## wurtzite-type AlN, stress-free, single domain
DFT-PBEsol results
piezoelectric constant d33: 6.0 pm/V
piezoelectric constant d31: -2.5 pm/V
piezoelectric constant d15: -3.1 pm/V
piezoelectric constant d33,f of a clamped film (along c): 4.48 pm/V

## pair of neutral Li and I atoms in vacuum, most stable electronic state found within the spin-unrestricted approach
scalar-relativistic r²SCAN results
expectation value of S² (0.8 Å apart): 0.00
expectation value of S² (0.9 Å apart): 0.00
expectation value of S² (1 Å apart): 0.00
expectation value of S² (1.1 Å apart): 0.00
expectation value of S² (1.2 Å apart): 0.00
expectation value of S² (1.3 Å apart): 0.00

## pair of neutral As and Nb atoms in vacuum, lowest-energy state found, zero impact parameter, as a function of c.m. collision energy
scalar-relativistic LDA results
remark: not checked against measurements
distance of closest approach (at 1 eV): 1.737 Å
distance of closest approach (at 3 eV): 1.685 Å
distance of closest approach (at 10 eV): 1.559 Å
distance of closest approach (at 30 eV): 1.364 Å
distance of closest approach (at 100 eV): 1.101 Å
distance of closest approach (at 300 eV): 0.852 Å

## substitutional Cl on the O site in amorphous In-Zn-O (In:Zn = 1:3)
DFT-HSE06 results
remark: a learned potential made the glass; not checked against measurements
standard deviation over sites of the reaction energy of filling the O vacancy (from ½Cl2, charge 0 when empty and +1 when filled, Fermi level at the conduction band minimum): 0.63 eV
standard deviation over sites of the reaction energy of filling the O vacancy (from ½Cl2, charge +2 when empty and +1 when filled, Fermi level at the conduction band minimum): 0.73 eV

## substitutional Ta at a top-layer Ni site of the Ni-terminated δ-Ni₂Si(100) surface, lattice parameters b < a < c
BEEF-vdW on rescaled rev-vdW-DF2 geometries results
remark: the same calculation in rev-vdW-DF2 missed its lab check on pure metals; the clean slab may be magnetic; run without spin, though it may be magnetic
substitution energy (Ta taken from solid Ta, Ni returned to ferromagnetic solid Ni): 1.59 eV

## gas-phase ion-pair formation e⁻ + CHF2CF2CH2F → CH2FCF2⁻ (as loosely held pieces) + CHF2⁺ + e⁻, parent molecule: 1,1,2,2,3-pentafluoropropane
PBE0-D3(BJ)//ωB97X-D3(BJ) results
remark: not checked against measurements
thermochemical threshold energy at 0 K: 10.47 eV

## one additional Na atom in an amorphous SiOₓ network with x = 1.75, charge state +1, EF at midgap, averaged over the lowest-energy site of each cell
PBEsol on r²SCAN geometries results
remark: not checked against measurements; the glass is a bond-switching model
solution energy (against bulk Na): -0.91 eV
solution energy (against a free Na atom): -2.06 eV

## (0001) surface of β-Si₃N₄ with 6.0 OH and 6.0 NH groups per square nanometre, H2 adsorbed on a full inhibitor layer of bis(dimethylamino)dimethylsilane (bound by SiMe2(NMe2)2 + H* → SiC4H12N* + C2H7N; 2.0 per nm²), 1.50 nm² supercell
transition-state theory on ωB97M-V//r²SCAN+rVV10 results
remark: r2SCAN+rVV10 missed its lab check on layers' densities and losses; the slab has a lower form
log10 of the rate constant of molecular desorption in s⁻¹ (150 °C): 11.5
log10 of the rate constant of molecular desorption in s⁻¹ (250 °C): 11.4
log10 of the rate constant of molecular desorption in s⁻¹ (350 °C): 11.3
log10 of the rate constant of molecular desorption in s⁻¹ (450 °C): 11.2

## cubic Si (No. 227), Zr substituting for Si at the (111) coherent twin boundary, net charge 0, measured from its energy on the bulk site
r²SCAN (VASP) results
remark: not checked against measurements; a lower structure may be missing
site energy (1.2 Å from the fault's middle, in hexagonal stacking): 0.049 eV
site energy (2.0 Å from the fault's middle, in cubic stacking): -0.528 eV
site energy (4.3 Å from the fault's middle, in cubic stacking): 0.012 eV
site energy (5.1 Å from the fault's middle, in cubic stacking): 0.018 eV
site energy (7.5 Å from the fault's middle, in cubic stacking): 0.001 eV

## amorphous indium gallium zinc oxide with an atomic ratio of In:Ga:Zn = 1:3:2, O atom (neighbours Ga at 1.80 Å (which has 3 O), Zn at 1.95 Å (5 O), Zn at 1.99 Å (4 O); 2.61 Å from the defect) at an O vacancy holding one H (charge 0; as H on metal; the missing O was bonded to 1 In and 3 Ga; nearest metals Ga at 1.7 Å, In at 2.2 Å, Ga at 2.3 Å, Ga at 2.4 Å and Ga at 3.0 Å)
DFT-r2SCAN results
remark: a learned potential made the glass; this form is never the stable one in HSE06
net s spin on the atom (in its PAW sphere): 0.001 electrons
net p spin on the atom (in its PAW sphere): 0.042 electrons

## non-crystalline In-Ga oxide of metal composition In:Ga = 1:1, O atom (bonded to 1 In and 2 Ga; 3.11 Å from the defect) at an O vacancy (charge 0; the missing O was bonded to 1 In and 3 Ga; nearest metals In at 1.5 Å, Ga at 1.6 Å, Ga at 2.7 Å, Ga at 2.7 Å and Ga at 3.1 Å)
LAK on r²SCAN geometries results
remark: such values missed their lab check; a learned potential made the glass; includes a lasting rearrangement of the glass
quadrupole coupling C_Q of ¹⁷O: 3.92 MHz

## dysprosium-doped wurtzite AlN (4.17% of cation sites), unstressed, disorder represented by a single Al₄₆Dy₂N₄₈ quasirandom cell
DFT-r2SCAN results
remark: the same calculation in r2SCAN+rVV10 missed its lab check
optical permittivity perpendicular to c: 4.33
optical permittivity along c: 4.50

## gaseous SnMe(OH)⁺, doublet, cation of: hydroxo(methyl)tin
ωB97X-D3(BJ) results
Sn-C distance: 2.213 Å
Sn-O distance: 1.908 Å
C-Sn-O angle: 103 degrees

## InGaZnO₄ in the amorphous state, Ga atom (bonded to 6 O; 3.79 Å from the defect) at interstitial H (charge +1; as a hydroxyl; nearest metals Ga at 2.4 Å, Zn at 2.4 Å, Zn at 2.5 Å, Zn at 2.8 Å and Ga at 2.9 Å)
HSE06 on r²SCAN geometries results
remark: such values missed their lab check; a learned potential made the glass
quadrupole coupling C_Q of ⁷¹Ga: 12.3 MHz

## SiI2OC(CH3)(CHC(CH3)(O)) adsorbed on Sc/Si-terminated ScSi(010) (axes c < a < b)
rev-vdW-DF2 results
shortest bond from adsorbate C to surface Sc: 2.33 Å
shortest bond from adsorbate O to surface Sc: 2.02 Å
shortest bond from adsorbate I to surface Sc: 2.96 Å
longest C-C bond length within the adsorbate: 1.51 Å
longest C-O bond length within the adsorbate: 1.48 Å
O-Si bond length within the adsorbate: 1.71 Å

## cubic HfN (No. 225), vacancies created by randomly removing Hf atoms, defect-to-lattice-site ratio 12.0:100, corresponding to 24% of the hafnium positions
DFT-PBEsol results
density of states at the Fermi level: 0.076 states/(eV atom)